Formula  Space group  Method  one-dimensional r.m.s. amplitude of vibration of sodium atoms at 298 K [angstrom]  one-dimensional r.m.s. amplitude of vibration of platinum atoms at 298 K [angstrom]  one-dimensional r.m.s. amplitude of vibration of oxygen atoms at 298 K [angstrom]
Na2PtO3  Fddd  r²SCAN  0.091  0.054  0.073